When AuAl2 (C1) with the Al-richness parameter set to 0.9 is calculated with DFT-PBE, the work function spread is 152 meV and the averaged surface stress is 0.340 N/m. We ran diode avalanche simulation with ionisation coefficients from HSE06-matched PBE bands and PBE phonons on 1.05 µm of GeSi, doped to 1e15 cm⁻³ and found that its V_BR is 29.8 V.